In0.25Ga0.75As0.6875Sb0.3125/Al0.5Ga0.5As0.3125Sb0.6875 on InP(001) by HSE06 with spin–orbit coupling → E_c(second layer) - E_c(first layer) 0.751 eV, E_v(first layer) - E_v(second layer) -0.0415 eV, calculated E_g(first layer) 0.550 eV, calculated E_g(second layer) 1.26 eV
P6_3mc AlN(10-10)/Fm-3m SrSe(100) interface by r2SCAN+rVV10 → ideal work of separation (W_sep) 0.733 J/m2, shortest film–substrate distance 2.57 Å, interfacial dipole energy 0.848 eV
Pd(111) on HfO2(210) (polar orthorhombic hafnia structure) by r2SCAN+rVV10 → interface spacing 1.91 Å
Fm-3m CaO(100) with an Im-3m Cr(100) overlayer by r2SCAN+rVV10 with HSE06 band edges (remark: this method failed a lab check: a barrier's change between two metals on one substrate) → electron barrier height 1.96 eV, hole barrier height 3.35 eV